1. Ba3Ti2O7 (I4/mmm): HSE06, on the structure from r2SCANh, of the electrons alone, at long wavelengths index of refraction calculated with HSE06 2.163, birefringence at the HSE06 level 0.033